DFT results

Co<sub>8</sub>CuHf<sub>3</sub>(10-17) surface (space group R3m) / r2SCAN / surface formation energy 2.50 J/m2
AlFeMg<sub>2</sub>O<sub>24</sub>P<sub>6</sub>Ti<sub>2</sub>(11-26) surface (space group R3) / r2SCAN+U (remark: perhaps lowered by a distortion) / surface formation energy 0.88 J/m2
Ga<sub>4</sub>Rh<sub>2</sub>Sc<sub>5</sub>(010) surface (space group Pbam) / r2SCAN / surface formation energy 1.50 J/m2
Gd<sub>2</sub>Zn(110) surface (space group I4/mmm) / r2SCAN / surface formation energy 1.05 J/m2
Ti3Ir3Al2 (space group P4/mmm), (110) surface / r2SCAN / surface formation energy 2.08 J/m2
AlRh<sub>6</sub>Ti<sub>5</sub>(110) surface (space group Immm) / r2SCAN / surface formation energy 2.32 J/m2
Bi<sub>3</sub>O<sub>36</sub>ScTa<sub>12</sub>(100) surface (space group Cm) / r2SCAN / surface formation energy 0.89 J/m2
Hf<sub>5</sub>N<sub>2</sub>Zr<sub>3</sub>(010) surface (space group Ibam) / r2SCAN / surface formation energy 2.03 J/m2
V6CoNi (space group Pm-3), (201) surface, no spin / r2SCAN / surface formation energy 3.14 J/m2
Be15CoO16 (space group Cm), (021) surface / r2SCAN / surface formation energy 1.45 J/m2
kermesite (antimony oxysulfide) (space group P-1), (30-2) facet / r2SCAN+D4 / surface formation energy 0.27 J/m2
cubic Laves phase erbium dialuminide(311) surface / r2SCAN / surface formation energy 1.45 J/m2
AuO<sub>32</sub>Sn<sub>8</sub>W<sub>7</sub>(01-1) surface (space group P1) / r2SCAN / surface formation energy 0.30 J/m2
Al<sub>7</sub>Mg<sub>6</sub>(10-17) surface (space group R-3m) / r2SCAN / surface formation energy 0.82 J/m2
Br<sub>6</sub>Cs<sub>4</sub>Sr(12-32) surface (space group R-3c) / r2SCAN+rVV10 / surface formation energy 0.25 J/m2
Al<sub>2</sub>MnSi(111) surface (space group P4<sub>2</sub>/mnm), spin-paired calculation / r2SCAN / surface formation energy 1.66 J/m2